DFT results

At the rev-vdW-DF2 level, the transfer of one H atom from adsorbed Cp to the Mo(110) surface to leave adsorbed cyclo[CCHCHCHCH] (remark: this method missed its lab check) shows a barrier height from the adsorbed reactant to the transition state of 0.75 eV. At the r2SCAN+rVV10//rev-vdW-DF2 level, dissociation of adsorbed cyclo[C(CH2CH3)CH2CH2CH2CH2CH] into cyclo[C(CH2CH3)CH2CH2CH2CHCH]* and H* on Ru(10-15) (remark: the same calculation in rev-vdW-DF2 missed its lab check) shows a barrier height from the adsorbed reactant to the transition state of 0.06 eV and an ETS − E(gas-phase reactant) of -2.50 eV.